Calculated properties

## CuIn5Te8 (P-42m)
r2SCAN+rVV10 shifted to the HSE06 gap results
refractive index at long wavelengths: 3.08
electronic permittivity: 9.49
refractive index at 589 nm: 3.78
birefringence at long wavelengths: 0.086
birefringence at 589 nm: 0.294
onset of direct absorption at 1 per μm: 1.15 eV